CHGNet 0.3.0 (machine-learned potential) run on Mg3BeN2O (P4/mmm, tetragonal) finished: G_Hill = 65.14 GPa, Hill-averaged Young's modulus = 165.1 GPa, second-order elastic constant C11 = 234.2 GPa, second-order elastic constant C12 = 69.93 GPa, second-order elastic constant C13 = 52.78 GPa, second-order elastic constant C33 = 243.2 GPa
r²SCAN run on tin selenide (Pm-3m, cubic), same cell size and shape as SnTe finished: average nearest-neighbor distance = 3.363 angstrom, average Se-site bond length (8 nearest neighbors) = 3.363 angstrom
r²SCAN run on MnFe5Pd2 (Pmmm), +2% biaxial strain in the (001) plane finished: density of states N(E) averaged over approximately EF ± 0.2 eV = 0.614 states/eV per atom, spin polarization around the Fermi energy = -54.92 %, largest single-site spin moment (m_max) = 3.863 Bohr magnetons, E(ε) − E(0) = 3.868 meV per atom, average in-plane normal stress (+ tensile, − compressive) = 2.200 GPa
GGA-PBEsol run on Fe4Ni2CdGa (P-4m2, tetragonal) finished: density of states N(E) averaged over approximately EF ± 0.2 eV = 0.702 states/eV per atom, spin polarization around the Fermi energy = -32.80 %, largest single-site spin moment (m_max) = 2.670 Bohr magnetons
SevenNet-0 (machine-learned potential) run on Sr2ScRuO6 (P4/mmm, tetragonal) finished: average volume per atom = 13.2 Å³ per atom
PET-OMat-S (machine-learned potential) run on Hf2W (C2/m, monoclinic) finished: bulk elastic modulus = 128 GPa
GFN1-xTB (tight binding) run on ordered In0.375Ga0.5Al0.125N (Pm, monoclinic) (remark: without LO-TO splitting) finished: highest Γ-point phonon frequency = 526 cm^-1
r²SCAN run on Ti4Co2AgIn4 (P2/m, monoclinic), +1.2% (001) biaxial strain (remark: doubtful: the average over energy may be far from the value at the Fermi level itself, and can even change the other way) finished: density of states N(E) averaged over approximately EF ± 0.4 eV = 0.654 states/eV per atom
GGA-PBEsol run on Sr2MnGe2OS6 (P-42_1m, tetragonal), AFM, alternating (100) planes finished: largest single-site spin moment (m_max) = 4.046 Bohr magnetons, energy referenced to the solution from a ferromagnetic initial guess = -33.82 meV per Mn atom
SCAN run on Pb3MgS4 (P4/mmm), +3% biaxial strain in the (001) plane, other dimensions held finished: hole eff. mass (directional harmonic avg.) = 0.166 m0, E(ε) − E(0) = 18.29 meV per atom, average in-plane normal stress (+ tensile, − compressive) = 3.717 GPa
GAM run on ScCsMo2O8 (P-3m1, trigonal) finished: average volume per atom = 20.6 Å³ per atom
PET-OMat-S (machine-learned potential) run on Pb4Sn3S7 (Imm2, orthorhombic), -3% uniaxial deformation along [100] finished: E(ε) − E(0) = 3.757 meV per atom, stress along the uniaxial loading direction (positive for tension) = -1.508 GPa